Q: What does HSE06 hybrid DFT give for the V$_\text{Al}$ defect in θ-Al$_2$O$_3$ (charge +2, spin 3/2, on the Al site with 4 O at a mean 1.77 Å, about C1 symmetry, nucleus: O with 1 O at 1.32 Å and 2 Al at 1.92 to 2.10 Å, 5.35 Å from the atom with the most spin) (remark: a lower, rearranged state exists; the state is in doubt; the ground state is unsure)?
A: The ¹⁷O principal hyperfine coupling constant (smallest in magnitude) is 7.52 MHz, the intermediate-magnitude principal value of the ¹⁷O hyperfine tensor is 8.90 MHz, the oxygen-17 hyperfine interaction tensor eigenvalue farthest from zero is -48.8 MHz and the A$_{iso}$^core(¹⁷O) is 15.2 MHz.

Task: estimate the HSE06 hybrid DFT result for the Re$_\text{Si}$ defect in alpha-quartz O$_2$Si (charge -1, spin 2, about C2 symmetry, nucleus: O with 2 Si at 1.62 to 1.63 Å, 4.28 Å from the atom with the most spin, mean of 2 alike) (remark: the ground state is unsure).
Answer: ¹⁷O principal hyperfine coupling constant (smallest in magnitude) -0.34 MHz, intermediate-magnitude principal value of the ¹⁷O hyperfine tensor -0.42 MHz, oxygen-17 hyperfine interaction tensor eigenvalue farthest from zero -1.33 MHz and A$_{iso}$^core(¹⁷O) 0.17 MHz

Task: estimate the HSE06 hybrid DFT result for the O$_\text{i}$–O$_\text{i}$ pair in monoclinic HfO$_2$ in P2$_1$/c (charge +1, spin 1/2, about C1 symmetry, nucleus: O with 3 Hf at 2.07 to 2.13 Å and 1 O at 2.20 Å, 2.2 Å from the atom with the most spin).
Answer: ¹⁷O principal hyperfine coupling constant (smallest in magnitude) -2.39 MHz, intermediate-magnitude principal value of the ¹⁷O hyperfine tensor -2.74 MHz, oxygen-17 hyperfine interaction tensor eigenvalue farthest from zero -94.1 MHz and A$_{iso}$^core(¹⁷O) 25.9 MHz

Task: estimate the HSE06 hybrid DFT result for the Zn$_\text{Ga}$ defect in GaInO$_4$Zn in P2/m (Ga and Zn ordered in rows, charge +1, spin 1, about Cs symmetry, nucleus: O with 2 Ga at 1.91 to 2.15 Å and 2 Zn at 1.97 to 2.01 Å, 2.61 Å from the atom with the most spin, mean of 2 alike).
Answer: ¹⁷O principal hyperfine coupling constant (smallest in magnitude) 0.01 MHz, intermediate-magnitude principal value of the ¹⁷O hyperfine tensor 0.14 MHz, oxygen-17 hyperfine interaction tensor eigenvalue farthest from zero -21.7 MHz and A$_{iso}$^core(¹⁷O) 6.13 MHz

Task: estimate the HSE06 hybrid DFT result for Sb on Zn's site in wurtzite ZnO in P63mc (charge +2, spin 1/2, about C3v symmetry, nucleus: O with 1 Sb at 1.99 Å and 3 Zn at 2.08 to 2.10 Å, 1.99 Å from the atom with the most spin, mean of 3 alike) (remark: this charge is never the stable one).
Answer: ¹⁷O principal hyperfine coupling constant (smallest in magnitude) -104 MHz, intermediate-magnitude principal value of the ¹⁷O hyperfine tensor -105 MHz, oxygen-17 hyperfine interaction tensor eigenvalue farthest from zero -180 MHz and A$_{iso}$^core(¹⁷O) 18.4 MHz

Q: What does HSE06 hybrid DFT give for a vacancy of Ge in rutile GeO2 in P42/mnm (charge 0, spin 1, about Cs symmetry, nucleus: O with 2 Ge at 1.78 Å, 2.21 Å from the atom with the most spin, mean of 2 alike) (remark: a lower, rearranged state exists; the state is in doubt; the ground state is unsure)?
A: The ¹⁷O principal hyperfine coupling constant (smallest in magnitude) is -20.0 MHz, the intermediate-magnitude principal value of the ¹⁷O hyperfine tensor is -21.1 MHz, the oxygen-17 hyperfine interaction tensor eigenvalue farthest from zero is -40.8 MHz and the A$_{iso}$^core(¹⁷O) is 5.49 MHz.

Q: What does HSE06 hybrid DFT give for the O$_\text{C}$–V$_\text{Si}$ pair in 4H-CSi in P6$_3$mc (4H polytype, charge +1, spin 3/2, on the hexagonal site of C and the quasi-cubic site of Si, about Cs symmetry, nucleus: O with 3 Si at 1.84 Å, part of the defect, 3.52 Å from the atom with the most spin) (remark: a state with opposed spins is lower; not HSE06's ground state)?
A: The ¹⁷O principal hyperfine coupling constant (smallest in magnitude) is -0.22 MHz, the intermediate-magnitude principal value of the ¹⁷O hyperfine tensor is -0.34 MHz, the oxygen-17 hyperfine interaction tensor eigenvalue farthest from zero is -2.38 MHz and the A$_{iso}$^core(¹⁷O) is 0.60 MHz.

Q: What does HSE06 hybrid DFT give for the Fe$_\text{Hf}$ defect in HfO$_4$Zr in Pc (polar orthorhombic phase, Hf and Zr in alternate (001) planes, charge 0, spin 3, about C1 symmetry, nucleus: O with 1 Hf at 2.04 Å, 1 Fe at 2.07 Å and 1 Zr at 2.15 Å, 2.07 Å from the atom with the most spin) (remark: a lower, rearranged state exists)?
A: The ¹⁷O principal hyperfine coupling constant (smallest in magnitude) is -6.23 MHz, the intermediate-magnitude principal value of the ¹⁷O hyperfine tensor is -10.9 MHz, the oxygen-17 hyperfine interaction tensor eigenvalue farthest from zero is -15.6 MHz and the A$_{iso}$^core(¹⁷O) is 3.79 MHz.

Task: estimate the HSE06 hybrid DFT result for the As$_\text{Zr}$ defect in monoclinic O$_2$Zr in P2$_1$/c (charge 0, spin 1/2, about C1 symmetry, nucleus: O with 1 As at 2.15 Å and 3 Zr at 2.18 to 2.33 Å, 2.15 Å from the atom with the most spin) (remark: this charge is never the stable one).
Answer: ¹⁷O principal hyperfine coupling constant (smallest in magnitude) -31.2 MHz, intermediate-magnitude principal value of the ¹⁷O hyperfine tensor -31.3 MHz, oxygen-17 hyperfine interaction tensor eigenvalue farthest from zero -116 MHz and A$_{iso}$^core(¹⁷O) 23.7 MHz